Calculated properties

Crystal  Symmetry  Case  Theory  ⁶⁹Ga quadrupole coupling constant [MHz]  Spin density integrated over the atom's Voronoi cell [electrons]
β-gallium(III) oxide  -  lithium at the gallium position (LiGa), charge -1, spin 1/2, on the Ga site with 4 O at a mean 1.84 Å, about Cs symmetry, nucleus: Ga with 6 O at 1.84 to 2.13 Å, 4.3 Å from the atom with the most spin, mean of 2 alike  PBEsol on HSE06 geometries  -23.7  0.000
wurtzite GaN  P63mc  F on N's site next to Fe on Ga's site, charge +1, spin 2, about Cs symmetry, nucleus: Ga with 4 N at 1.94 to 1.95 Å, 3.01 Å from the atom with the most spin, mean of 2 alike  DD-PBE0 on HSE06 geometries  -2.70  0.008